With optB86b-vdW on r2SCAN geometries, we obtain for vacancy-assisted magnesium migration in Ni₃Si (Pm3̄m) (occupying the Ni lattice site, associated with a missing Ni atom) (remark: not checked against measurements) a solute-vacancy binding energy (positive if they attract) of 0.24 eV.
Calculations on vacancy-assisted vanadium migration in Ti₅Si₃ (P6₃/mcm) (occupying the Ti lattice site, associated with a missing Ti atom) with r2SCAN (remark: not checked against measurements) yield a solute-vacancy binding energy (positive if they attract) of 0.02 eV.
Calculations on In migration by the vacancy mechanism in RuTi (Pm-3m) (on Ti's site, paired with a vacancy of Ti) with PBEsol on r2SCAN geometries (remark: not checked against measurements) yield a solute-vacancy binding energy (positive if they attract) of -0.17 eV.
Calculations on vacancy-assisted germanium migration in NbAl₃ (I4/mmm) (occupying the Al lattice site, associated with a missing Al atom) with PBEsol on r2SCAN geometries (remark: not checked against measurements) yield a solute-vacancy binding energy (positive if they attract) of 0.36 eV.
With PBEsol on r2SCAN geometries, we obtain for vacancy-assisted ruthenium migration in TaN (P6̄2m) (occupying the Ta lattice site, associated with a missing Ta atom) (remark: not checked against measurements; may not be converged with the cell's size) a solute-vacancy binding energy (positive if they attract) of 0.09 eV.
With RPBE on r2SCAN geometries, we obtain for vacancy-assisted osmium migration in HfB₂ (P6/mmm) (occupying the Hf lattice site, associated with a missing Hf atom) (remark: not checked against measurements; may not be converged with the cell's size) a solute-vacancy binding energy (positive if they attract) of 0.82 eV.
With optB86b-vdW on r2SCAN geometries, we obtain for Rh migration by the vacancy mechanism in TiSi (Pnma) (on Ti's site, paired with a vacancy of Ti, axes b < c < a) (remark: not checked against measurements) a solute-vacancy binding energy (positive if they attract) of 0.46 eV.
Calculations on Mn migration by the vacancy mechanism in Ta2AlC (P63/mmc) (on Al's site, paired with a vacancy of Al) with PBEsol on r2SCAN geometries (remark: not checked against measurements) yield a solute-vacancy binding energy (positive if they attract) of -0.10 eV.
With RPBE on r2SCAN geometries, we obtain for vacancy-assisted vanadium migration in Ti₂AlN (P6₃/mmc) (occupying the Al lattice site, associated with a missing Al atom) (remark: not checked against measurements) a solute-vacancy binding energy (positive if they attract) of 0.00 eV.
With PBEsol on r2SCAN geometries, we obtain for vacancy-assisted gallium migration in Ru₂Al₃ (I4/mmm) (occupying the Ru lattice site, associated with a missing Ru atom) (remark: not checked against measurements) a solute-vacancy binding energy (positive if they attract) of 0.44 eV.
With RPBE on r2SCAN geometries, we obtain for vacancy-assisted tantalum migration in IrAl (Pm3̄m) (occupying the Al lattice site, associated with a missing Al atom) (remark: not checked against measurements; may not be converged with the cell's size) a solute-vacancy binding energy (positive if they attract) of 0.27 eV.
Calculations on vacancy-assisted cobalt migration in AuAl₂ (Fm3̄m) (occupying the Al lattice site, associated with a missing Al atom) with optB86b-vdW on r2SCAN geometries (remark: not checked against measurements) yield a solute-vacancy binding energy (positive if they attract) of 0.54 eV.
Calculations on vacancy-assisted manganese migration in NbC (Fm3̄m) (occupying the Nb lattice site, associated with a missing Nb atom) with r2SCAN (remark: not checked against measurements) yield a solute-vacancy binding energy (positive if they attract) of 0.10 eV.
Calculations on Al migration by the vacancy mechanism in NiSi2 (Fm-3m) (on Si's site, paired with a vacancy of Si) with optB86b-vdW on r2SCAN geometries (remark: not checked against measurements) yield a solute-vacancy binding energy (positive if they attract) of -0.08 eV.
With optB86b-vdW on r2SCAN geometries, we obtain for vacancy-assisted indium migration in MoP (P6̄m2) (occupying the Mo lattice site, associated with a missing Mo atom) (remark: not checked against measurements; a structure wasn't relaxed in its final electronic state) a solute-vacancy binding energy (positive if they attract) of 0.37 eV.
Calculations on Ir migration by the vacancy mechanism in OsAl (Pm-3m) (on Os's site, paired with a vacancy of Os) with optB86b-vdW on r2SCAN geometries (remark: not checked against measurements) yield a solute-vacancy binding energy (positive if they attract) of 0.09 eV.
With PBEsol on r2SCAN geometries, we obtain for Cu migration by the vacancy mechanism in Ni2Si (Pnma) (on Ni's site, paired with a vacancy of Ni, axes b < a < c) (remark: not checked against measurements) a solute-vacancy binding energy (positive if they attract) of 0.08 eV.
Calculations on vacancy-assisted nickel migration in ZrSi₂ (Cmcm) (on Si's site, paired with a Si vacancy, axes c < a < b) with PBEsol on r2SCAN geometries (remark: not checked against measurements) yield a solute-vacancy binding energy (positive if they attract) of -0.35 eV.
With PBEsol on r2SCAN geometries, we obtain for vacancy-assisted cobalt migration in TiSi₂ (Cmcm) (replacing silicon, paired with a silicon vacancy, with a < c < b) (remark: not checked against measurements) a solute-vacancy binding energy (positive if they attract) of -0.18 eV.
With PBEsol on r2SCAN geometries, we obtain for vacancy-assisted lithium migration in RhAl (Pm3̄m) (occupying the Al lattice site, associated with a missing Al atom) (remark: not checked against measurements; may not be converged with the cell's size) a solute-vacancy binding energy (positive if they attract) of -0.19 eV.
With optB86b-vdW on r2SCAN geometries, we obtain for Zr migration by the vacancy mechanism in WSi2 (I4/mmm) (on W's site, paired with a vacancy of W) (remark: not checked against measurements; may not be converged with the cell's size) a solute-vacancy binding energy (positive if they attract) of 0.08 eV.
With RPBE on r2SCAN geometries, we obtain for vacancy-assisted beryllium migration in Ni₂Al₃ (P3̄m1) (occupying the Al lattice site, associated with a missing Al atom) (remark: not checked against measurements) a solute-vacancy binding energy (positive if they attract) of -0.07 eV.
Calculations on vacancy-assisted hafnium migration in NbB₂ (P6/mmm) (occupying the Nb lattice site, associated with a missing Nb atom) with RPBE on r2SCAN geometries (remark: not checked against measurements) yield a solute-vacancy binding energy (positive if they attract) of 0.02 eV.
With optB86b-vdW on r2SCAN geometries, we obtain for vacancy-assisted vanadium migration in Ta₂C (P3̄m1) (occupying the Ta lattice site, associated with a missing Ta atom) (remark: not checked against measurements) a solute-vacancy binding energy (positive if they attract) of 0.08 eV.